Calculated properties

We ran PBE0-D3(BJ) on gaseous AuMe(PF3) and found that its μ is 1.45 D, its HOMO level is -7.40 eV, its calculated ΔE_HOMO-LUMO is 6.04 eV, its zero-point vibrational energy is 121.2 kJ/mol, its standard-state entropy at 298 K is 380 J/(mol K) and its calculated harmonic wavenumber of the strongest IR absorption band is 915 cm^-1.
We ran r²SCAN on fluorine interstitial at the coincident-site interface joining the tetragonal polymorph of MoSi₂(110) to the N-terminated TiN(111) face (1 solute per 0.71 nm², 4:9 surface unit cell match, twist angle 0.1°, TiN strain 0.9% and 0.6%) (remark: this method missed its lab check; an idealized interface, with no sites tried inside the TiN; the fracture surfaces are metastable) and found that its Rice-Wang strengthening energy per solute atom (positive = strengthening, negative = embrittling), solute remaining on the MoSi₂ surface is -1.53 eV and its change in ideal work of separation per unit area on solute segregation, solute remaining on the MoSi₂ surface is -0.35 J/m2.
When the reaction Ru(chd)(CO)3 → Ru(chd)(CO)2* + CO (Ru(chd)(CO)3 = tricarbonyl(1,3-cyclohexadiene)ruthenium) at a full inhibitor layer of (dimethylamino)trimethylsilane (bound by SiMe3(NMe2) + H* → SiC3H9* + C2H7N; 2.8 per nm²), less one molecule per cell, on a-SiO₂ (4.1 OH/nm²) (1.45 nm² periodic slab model) is calculated with HSE06-D3(BJ)//r²SCAN+rVV10 (remark: not checked against measurements; a product has no bond to the surface, and might desorb; one patch of a glass that a learned potential made; the slab has a lower form), the energy of the adsorbed products relative to the separated reactants is 0.82 eV and the reaction energy from the separated reactants to the separated products is 1.04 eV.
We ran rev-vdW-DF2 on HCOOH adsorbed on Ru(10-11) and found that its change in zero-point energy upon adsorption is 0 eV, its q_Bader(ads) is -0.67 e, its adsorption-induced work function shift Δφ for a surface area of 0.93 nm² per adsorbate is -0.44 eV and its highest harmonic vibrational frequency of the adsorbate is 3441 cm^-1.
When an isolated pair of neutral Al and K atoms (lowest electronic state found, head-on collision, by centre-of-mass energy) is calculated with scalar-relativistic CCSD(T) (remark: not checked against measurements), the minimum interatomic separation R_min in a collision at 1 eV is 2.308 Å, the minimum interatomic separation R_min in a collision at 3 eV is 1.983 Å, the minimum interatomic separation R_min in a collision at 10 eV is 1.577 Å, the minimum interatomic separation R_min in a collision at 30 eV is 1.258 Å, the minimum interatomic separation R_min in a collision at 100 eV is 0.938 Å and the minimum interatomic separation R_min in a collision at 300 eV is 0.643 Å.
We ran rev-vdW-DF2//r²SCAN+rVV10 on HBr adsorbed on AlN(0001) with NH₂ on 3/4 of the top Al atoms and NH₃ on the remaining 1/4 (molecular adsorption, coverage 1.00 nm⁻²) (remark: not checked against measurements; the slab has an unscreened polarization field; at best metastable, as a reacted form is lower in r2SCAN+rVV10) and found that its E_ads (negative for stable adsorption) is -0.19 eV.
We ran r²SCAN on an O atom (bonded to 2 In and 2 Ga; 2.73 Å from the defect) at interstitial H (charge -1; as H on metal; nearest metals Ga at 1.5 Å, Ga at 2.7 Å, In at 2.8 Å, Ga at 3.0 Å and Ga at 3.0 Å) in amorphous 1:2:1 indium-gallium-zinc oxide (remark: not checked against measurements; a learned potential made the glass; usually not the lowest form at this charge; includes a lasting rearrangement of the glass; without the cell's charged background, about 0.2 eV higher per unit of positive charge; with the core hole its sign may differ) and found that its O 1s binding energy shift in the initial-state approximation, relative to the O mean in the pristine film is 0.67 eV and its initial-state ΔBE(O 1s) vs. the same atom without the defect is -0.01 eV.
When a surface N atom (bonded to 2 H and Si, and to Hf of the adsorbate; 0.2 Å above the adsorbate-free surface's top heavy atom) beside the adsorbed product of the step N-H* + Hf(NEtMe)4 → N-Hf(NEtMe)3* + HNEtMe on β-Si₃N₄ (0001) with surface densities of 6.0 nm⁻² for NH₂ and 6.0 nm⁻² for NH (surface coverage 0.67 nm⁻²) is calculated with r²SCAN on r²SCAN+rVV10 geometries (remark: the product may have lower forms), the N Bader charge (ground state) is -1.62 e and the QTAIM charge of N in the presence of the core hole, including the hole's charge is -1.43 e.
When atomic Si adsorbed on Si-terminated CoSi2(111) precovered with 16.1 Si per nm² (periodic surface cell of 1.49 square nanometres) is calculated with rev-vdW-DF2, the shortest bond from adsorbate Si to surface Si is 2.51 Å.
When the etch step (*Si)2(*SiF)SnF + HF(g) → (*Si)(*SiF)SnF2 + *SiH (HF breaking the Sn-Si back bond; Sn in place of the reacting Si atom) on Si(100)-(2×1), with one F on each dimer atom (1.18 nm² cell) is calculated with HSE06-D3(BJ)//r²SCAN+rVV10 (remark: not checked against measurements), the energy of adsorption before reaction (negative = favourable) is -0.55 eV and the ΔE (separated reactants → product) is 0.33 eV.
When a vanadium dopant on a B site in BN (F-43m) (most stable configuration of each charge state) is calculated with r²SCAN (remark: not checked against measurements), the charge-state -1 relaxation volume, Fermi level pinned to the valence band edge is 12.3 Å3, the relaxation volume (charge state -1, electron reservoir at the CBM) is 11.8 Å3, the strain derivative of the defect formation energy, dE_f/dε, for biaxial tension in the (001) plane, q = -1, E_F at the VBM is -473 meV/%, the dE_f/dε for uniaxial stress ∥ [110] (ε > 0 in tension, q = -1, E_F = E_VBM, min. over orientations) is -257 meV/% and the maximum strain derivative of the defect formation energy over orientations, uniaxial tension along [110], charge state -1, Fermi level at the VBM is -219 meV/%.
When a Ga atom (bonded to 4 O at 1.79 to 1.88 Å) (the lower in coupling of 2 such) in amorphous 2:3:1 indium-gallium-zinc oxide (defect-free quenched configuration #2) is calculated with r²SCAN with semicore states (remark: such values missed their lab check; a learned potential made the glass), the ⁷¹Ga C_Q is -25.2 MHz.
When the polar Pca2₁ phase of HfO₂ with 6.25 cat.% La and 6.25 cat.% Ta (single-domain (001) epitaxial film at -2% in-plane biaxial strain, single Hf₂₈La₂Ta₂O₆₄ SQS, 1 ∥ long axis, 3 ∥ polarization defined relative to the fluorite phase) is calculated with r²SCAN+rVV10 (remark: not checked against measurements), the clamped-film piezoelectric coefficient d33,f along the film normal is -2.49 pm/V.
We ran LAK on r²SCAN geometries on an O atom (neighbours Ga at 1.81 Å (which has 4 O), Ga at 1.84 Å (4 O), In at 2.21 Å (6 O); H at 2.24 Å; 2.24 Å from the defect) at an O vacancy holding two H (charge 0; as two H on metals; the missing O was bonded to 2 In and 1 Zn; nearest metals In at 2.0 Å, In at 2.1 Å, Zn at 2.2 Å, Ga at 2.9 Å and Zn at 3.3 Å) in melt-quenched amorphous InGaZnO₄ (quench rate 3 K/ps) (remark: such values missed their lab check; a learned potential made the glass) and found that its NQCC C_Q for ¹⁷O is 4.97 MHz and its asymmetry parameter of the nuclear quadrupole interaction is 0.50.
When isolated palladium atom on a free-standing hexagonal BN monolayer with a single nitrogen vacancy is calculated with RPBE on r²SCAN+rVV10 geometries (remark: the same calculation in r2SCAN+rVV10 missed its lab check), the binding energy at the global-minimum site with respect to the free atom, positive if bound is 3.82 eV, the E_TS (through-sheet penetration, free atom = 0) is 0.14 eV, the energy of the lowest-energy site referenced to the adatom on the pristine sheet is -3.34 eV and the transition-state energy for passing through the sheet, relative to an adatom on the pristine sheet is 0.62 eV.
When the gas-phase dissociative electron attachment e⁻ + GaH3(OMe2) → GaH2(OMe2)⁻ (as loosely held pieces) + H is calculated with r²SCAN-D4//ωB97X-D3(BJ) (remark: not checked against measurements), the E_th (thermochemical, 0 K) is 2.64 eV.
When the CH₃C* adlayer on Ni–Si-terminated NiSi(010) (cell axes b < a < c) (periodic surface cell of 1.16 square nanometres) is calculated with rev-vdW-DF2 (remark: the surface itself rearranges), the eΦ at an adsorbate coverage of 5.2 per nm² is 3.97 eV, the average Bader charge per adsorbate at a coverage of 5.2 nm⁻² is -1.41 e, the eΦ at an adsorbate coverage of 6.9 per nm² is 3.89 eV, the average Bader charge per adsorbate at a coverage of 6.9 nm⁻² is -1.31 e, the eΦ at an adsorbate coverage of 7.8 per nm² is 3.79 eV and the average Bader charge per adsorbate at a coverage of 7.8 nm⁻² is -1.29 e.
When gaseous CH3C(CH3)NH is calculated with PBE0-D3(BJ), the molecular dipole moment is 2.50 D, the HOMO energy is -7.42 eV, the calculated E_LUMO − E_HOMO is 7.16 eV, the ZPE is 254.2 kJ/mol and the S_m° (T = 298 K) is 296 J/(mol K).
When the etch step HF(g) → F (on 1 Ga) + H (on 1 As) (HF splitting its H-F bond, starting over Ga and As) on clean (110) facet of GaAs (lateral cell size: 1.35 nm²) is calculated with r²SCAN+rVV10 (remark: its k-points omit Γ, so the gap may be too wide), the highest occupied level of the slab relative to the vacuum level before reaction is -5.55 eV and the LUMO level of the slab before the etch step (E_vac = 0) is -3.87 eV.
When atomic F adsorbate/RhAl(110) (mixed Al/Rh termination) is calculated with detailed balance with unit sticking on r²SCAN+rVV10//rev-vdW-DF2 (remark: the same calculation in rev-vdW-DF2 missed its lab check on binding energies), the log10 of the thermal desorption rate constant k_des in s⁻¹ at 200 °C is -34.2, the log10 of the thermal desorption rate constant k_des in s⁻¹ at 300 °C is -25.8 and the log10 of the thermal desorption rate constant k_des in s⁻¹ at 400 °C is -19.9.
We ran rev-vdW-DF2 on the reaction BHN(C(CH3)(NCH3))(CH3)* → BN(C(CH3)(NCH3))(CH3)* + H* on Rh(111) (remark: this method missed its lab check) and found that its activation barrier relative to the adsorbed reactant is 0.12 eV.
When the first intermediate of Si–Ge bond scission in SiH₂(GeH₃)-GeH₃ (SiGe cluster model) by aqueous HF₂⁻ (3 further explicit waters, etchant at 1 mol/L, associative path; at this point: adduct) is calculated with B3LYP-D4/C-PCM, the internuclear distance of the scissile Si–Ge bond to the leaving group is 2.496 Å, the new Si–F bond length is 1.984 Å and the entering group–reaction centre–leaving group bond angle is 176 °.
When gaseous SiPh(OMe)⁻ (doublet, anion of: methoxo(phenyl)silicon) is calculated with ωB97X-D3(BJ), the zero-point energy is 3.584 eV.
We ran DD-PBE0 on HSE06 geometries on C on Al's site in alpha-Al2O3 (R-3c) (charge +3, spin 1, about C1 symmetry, nucleus: O with 4 Al at 1.87 to 2.06 Å, 2.44 Å from the atom with the most spin) (remark: the sign means little, as η is near 1) and found that its oxygen-17 quadrupole coupling constant (QCC) is -0.89 MHz.